Simulation summary

Compound  System  Functional  Isotropic ¹³C hyperfine coupling constant [MHz]  b(¹³C) (where A∥ = a + 2b) [MHz]  Site spin magnetisation (Voronoi-cell integration) [electrons]
4H-SiC  carbon interstitial (C_i), 4H polytype, charge -1, spin 1/2, about Cs symmetry, nucleus: C with 4 Si at 1.85 to 1.89 Å, 2.8 Å from the atom with the most spin, mean of 2 alike  PBEsol on HSE06 geometries  15.7  1.94  0.020